Within a mean-field microkinetic model on RPBE//rev-vdW-DF2 (worse than guessing on published processes), three-step thermal ALD of Rh on the Rh(111) surface with sequential [RhCl(CO)2]2, O2 and CH3OH exposures (doses: 10 Pa for 2 s then 100 Pa for 10 s then 100 Pa for 10 s, with 5 s purges) (remark: this model missed its lab check; the model has no sink for the precursor's carbon, so any that stays limits growth; unlimited, CVD-like growth from an endless supply of gas) is found to have a net Rh growth per cycle (200 °C) of 4.0 atoms/nm². Within binary-encounter-Bethe (BEB) theory on Hartree-Fock orbitals with an ωB97M-V threshold, gaseous PbH3 (name: lead trihydride) (remark: not checked against measurements; too low, as an outer core shell is left out) is found to have a peak total electron-impact ionization cross section of 5.94 Å² and an electron energy at the peak of the ionization cross section of 50 eV. Within PBE0-D3(BJ)//ωB97X-D3(BJ), gaseous AlH2(tBu) (name: (tert-butyl)dihydridoaluminium) (remark: not checked against measurements) is found to have an adiabatic electron affinity of 0.47 eV and an anion vertical detachment energy of 1.10 eV. An O atom (bonded to 1 In and 2 Zn; to 1 In, 1 Ga and 2 Zn without the defect; 2.14 Å from the defect) at an O vacancy (charge 0; the missing O was bonded to 1 In, 1 Ga and 1 Zn; nearest metals Zn at 1.6 Å, Ga at 1.8 Å, In at 2.5 Å, Zn at 2.6 Å and In at 3.1 Å) in underdense amorphous InGaZnO4 of density 5.24 g/cm³ was studied in r2SCAN (remark: such values missed their lab check; a learned potential made the glass), where its quadrupole coupling C_Q of ¹⁷O equals 4.58 MHz and its field-gradient asymmetry η equals 0.82. Within harmonic transition-state theory on rev-vdW-DF2, the reaction HCl* + O* → OH* + Cl* on Mo/N-terminated β-Mo2N(001) (remark: this method missed its lab check on barriers; no saddle, as the path falls straight to the products) is found to have a log10 of the backward rate constant in s⁻¹ (300 °C, per site at unit coverages) of 0.9. Interstitial Na in zinc-blende GaAs (space group F-43m) (charge +1) was studied in PBEsol (partly with r2SCAN force constants) + T-matrix (remark: not checked against measurements; the defect's scattering is probably a little low; a weak resonance can come from the cell's size), where its resonant phonon-scattering frequency equals 3.4 THz. the reaction CCHCH2CC* → CCH2CHC* + C* on Ir(111) was studied in optB88-vdW//rev-vdW-DF2 (remark: not checked against measurements), where its reaction energy (each species adsorbed separately) equals -0.25 eV. Within r2SCAN+rVV10, H2S adsorbed on α-cristobalite SiO2(101) with 4.9 OCH3 per nm² (associative (non-dissociative) adsorption at 0.61 nm⁻²) (remark: distant slab atoms move, so it may depend on the cell's size) is found to have a deformation energy of the surface of 0.06 eV, a deformation energy of the adsorbate of 0.00 eV, an interaction energy of the deformed adsorbate and surface of -0.37 eV, a nonlocal dispersion term of the adsorption energy of -0.16 eV, a zero-point energy change on adsorption of 0.04 eV and a highest harmonic wavenumber of the adsorbate of 2678 cm-1. The (O(N) + Vac(N)) complex in wurtzite aluminum nitride (space group P6_3mc) (charge -1, spin 1/2, about Cs symmetry, nucleus: Al with 3 N at 1.91 to 1.95 Å, 2.65 Å from the atom with the most spin, mean of 2 alike) was studied in HSE06 (remark: the isotropic part lacks core polarization), where its isotropic ²⁷Al hyperfine coupling a equals 341 MHz and its axial ²⁷Al hyperfine coupling b (A∥ = a + 2b) equals 19.5 MHz. the reaction NFBr(g) + e⁻ → NF⁺(g) + Br(g) + 2e⁻ was studied in r2SCAN-D4//ωB97X-D3(BJ) (remark: not checked against measurements), where its thermochemical threshold energy at 0 K equals 14.08 eV. A surface Mo atom (bonded to 10 Mo, and to 2 F of the adsorbate; level with the adsorbate-free surface's top heavy atom; one of 4 alike) beside reacted SF6 (split into S (on Mo) and 6 × F (on Mo)) on adsorbate-free Mo(110) (surface coverage 0.89 nm⁻²) was studied in r2SCAN on r2SCAN+rVV10 geometries (remark: other products may be lower), where its Bader charge of Mo (ground state) equals 0.37 e, its Bader charge of Mo (with the core hole, counting its charge) equals -0.04 e and its range of the initial-state Mo 3d5/2 shifts over the like atoms (highest less lowest) equals 0.07 eV. Within ωB97M-V//ωB97X-D3(BJ), the gas-phase dissociative ionization e⁻ + NBr → N⁺ + Br + 2 e⁻ (remark: not checked against measurements) is found to have a thermochemical threshold energy at 0 K of 16.64 eV. the gas-phase reaction Al(NHtBu)3 → Al(NH2)(NHtBu)2 + Me2C=CH2 was studied in transition-state theory on r2SCAN-D4//PBE0-D3(BJ) (remark: not checked against measurements), where its log10 of the high-pressure rate constant in s⁻¹ (200 °C) equals -16.0, its log10 of the high-pressure rate constant in s⁻¹ (300 °C) equals -10.8 and its log10 of the high-pressure rate constant in s⁻¹ (400 °C) equals -7.1. Within PBE0-D3(BJ)//ωB97X-D3(BJ), the gas-phase dissociation Cu(nacnac)(PH3) → Cu(nacnac) + PH3 (nacnac: N,N'-dimethyl-2,4-pentanediiminato) (remark: not checked against measurements) is found to have a bond dissociation energy at 0 K of 1.15 eV. Within r2SCAN+rVV10, an O atom (in C3CoNO4; bonded to N, and to Si of the surface) of reacted Co(CO)3(NO) (inserted into a surface Si-Si bond) on Si(100)-(2×1), with one H on each dimer atom (coverage 0.85 per nm²) (remark: other products may be lower) is found to have a bond length O-N of 1.44 Å, a bond length O-Si (to the surface) of 1.69 Å and a height above the adsorbate-free surface's top heavy atom of 0.8 Å. gaseous dmae (name: 2-dimethylaminoethoxyl radical) was studied in ωB97X-D3(BJ), where its Hirshfeld spin population on the N atom equals 0.06, its lowest Hirshfeld spin population on one CH2 group equals 0.10, its highest Hirshfeld spin population on one CH2 group equals 0.11 and its Hirshfeld spin population on the O atom equals 0.70. oxygen-vacancy–sulfur complex near the interface of an amorphous HfO2 film on amorphous In2O3 (1.0 Å from interface 1 on the amorphous HfO2 side) was studied in HSE06 (remark: one site in one model; a lower structure may be missing; not checked against measurements), where its passivation reaction energy (negative if exothermic) exchanging atoms with orthorhombic S8 (Fermi level at mid-gap of amorphous In2O3) equals -0.12 eV and its passivation reaction energy (negative if exothermic) from H2S, releasing H2 (Fermi level at mid-gap of amorphous In2O3) equals 0.31 eV. Within rev-vdW-DF2, SiI3* → SiI2* + I* on Si-terminated TiSi(210) (b < c < a) (remark: this method missed its lab check; an adsorbate has partly split; further bonds break past the saddle) is found to have an activation barrier from the adsorbed reactant of 0.05 eV. Within optB88-vdW//rev-vdW-DF2, Ti(NH2)I2 on the mixed nitrogen/titanium-terminated TiN (100) surface (remark: the same calculation in rev-vdW-DF2 missed its lab check) is found to have a formation energy (against Ti(s), HI(g), NH3(g) and H2(g)) of -5.60 eV. Ru interstitial in a-Nb2O5 (charge state q = +1, electron chemical potential at midgap, average over the cells' most stable sites) was studied in PBEsol on r2SCAN geometries (remark: not checked against measurements; a learned potential made the glass; charge or spin leaves the guest in some cells), where its solution energy (against bulk Ru) equals 0.86 eV and its solution energy (against a free Ru atom) equals -6.91 eV. Within r2SCAN ΔSCF on HSE06 geometries, a Si atom (bonded to 4 Si at 2.36 Å; 8.6 Å into the Si from the interface) in a stack of SiO2/Si(110) structure after nitridation (remark: atoms' shifts narrowly missed their lab check; one small model of the interface; the frozen core made Si's shifts 12% too large in test molecules) is found to have a core-level Si 2p binding-energy shift (relative to the mean line inside the Si) of 0.01 eV. Within HSE06 + Boltzmann transport with a constant relaxation time, tetragonal CaCo2Si2 (space group I4/mmm) (r2SCAN-optimized geometry) (remark: the same calculation in r2SCAN missed its lab check on Hall coefficients for a constant mean free path) is found to have an ordinary weak-field Hall coefficient at 295 K (negative if electron-like) (field along a) of 2.75 ×10⁻¹⁰ m³/C, an ordinary weak-field Hall coefficient at 295 K (negative if electron-like) (field along c) of -0.997 ×10⁻¹⁰ m³/C and an ordinary weak-field Hall coefficient at 295 K (negative if electron-like) (averaged over directions) of 1.50 ×10⁻¹⁰ m³/C. Within HSE06 on r2SCAN geometries, an O atom (bonded to 1 In, 1 Ga and 1 Zn; 3.31 Å from the defect) at interstitial H (charge -1; as a hydroxyl; nearest metals Ga at 2.4 Å, Zn at 2.5 Å, Zn at 2.5 Å, Zn at 2.7 Å and Ga at 2.7 Å) in amorphous multicomponent oxide with In, Ga and Zn cations in a mole ratio of 1:3:2 (remark: such values missed their lab check; a learned potential made the glass; metals trap two of the electrons, and in HSE06 such forms are almost never as stable as charge +1; includes a lasting rearrangement of the glass) is found to have a quadrupole coupling C_Q of ¹⁷O of 5.06 MHz. HfCl4 adsorbed on a full inhibitor layer of aniline (bound by aniline + OH* → C6H6N* + H2O; 4.2 per nm²) on amorphous HfO2 with 6.7 OH per nm² (1.19 nm² cell) was studied in r2SCAN+rVV10 (remark: one patch of a glass that a learned potential made), where its shortest distance from the molecule's Hf to an inhibitor's C equals 2.75 Å, its height of the precursor's Hf above the undisturbed layer's top heavy atom equals 0.4 Å and its net Bader charge of the adsorbed molecule equals -0.09 e. Within ωB97M-V//ωB97X-D3(BJ), gaseous SnF3 (name: tin trifluoride) is found to have a change in the cation's energy on relaxing from the neutral's geometry of -1.09 eV and a change in the anion's energy on relaxing from the neutral's geometry of -0.62 eV. Within rev-vdW-DF2, *Al(CH3)Cl → *Al(CH3) + *Cl over Ru(0001) (remark: this method missed its lab check) is found to have an activation barrier from the adsorbed reactant of 0.01 eV. Within RPBE on rescaled r2SCAN geometries, Cl(i) in cubic ruthenium monosilicide (space group Pm-3m) (most favorable position, Cl surrounded by 2 Si and 4 Ru atoms, with respect to Cl in gaseous Cl2) (remark: not checked against measurements; the small cell strains the interstitial, raising its energy) is found to have a solution energy (without zero-point energy) of 8.58 eV and a solution energy (with zero-point energy from r2SCAN) of 8.62 eV. gaseous [VCl4]2 was studied in PBE0-D3(BJ) (remark: a ground state's spin is unsure), where its energy of the triplet relative to the singlet equals 0.0 kJ/mol. Within ωB97M(2) with measured sublimation enthalpies and rev-vdW-DF2's formation energy of the solid, the reaction RhH(PF3)4(g) + AlCl3(g) + H2(g) → RhAl(s) + 4 PF3(g) + 3 HCl(g) (remark: the same calculation in ωB97M-V missed its lab check) is found to have a reaction enthalpy at 298 K of 3.10 eV. Within PBEsol on HSE06 geometries, the model's only O atom bonded to three Ga and one Zn in the amorphous InGaZnO4 in a stack of amorphous Al2O3 on amorphous InGaZnO4 (remark: atoms' shifts narrowly missed their lab check; one small model of the interface) is found to have an initial-state O 1s binding-energy shift (relative to the mean line inside the amorphous InGaZnO4) of 0.66 eV. Within r2SCAN+rVV10, the etch step (*C)3SiF + HF(g) + H2O(g) → (*C)2SiF2 + *CH + H2O(g) (HF breaking the Si-C back bond, with H2O as the proton's relay) on H-terminated 4H-SiC(0001) (one H per surface Si atom) (A_cell = 0.98 nm²) (remark: not checked against measurements; on the hexagonally stacked one of this polytype's two terraces) is found to have a co-adsorption energy of both molecules before reaction (negative if bound) of -0.77 eV, a reaction energy (from the separated reactants to the separated products) of 0.75 eV, a reaction energy (from the separated reactants to the adsorbed products, before desorption) of 0.57 eV and a desorption energy of the gaseous product of 0.17 eV. the aqueous reaction HF + SiH(OH)(SiH3)(OSiH3) → SiF(OH)(SiH3)(OSiH3) + H2 (undissociated molecules at 1 mol/L in pure water, no explicit solvent) was studied in DLPNO-CCSD(T)/CBS//B3LYP-D4 plus ωB97M-V/SMD solvation (remark: checked against only a few measurements; the continuum hydrates HF too weakly), where its Gibbs energy of reaction at 25 °C equals -125.9 kJ/mol.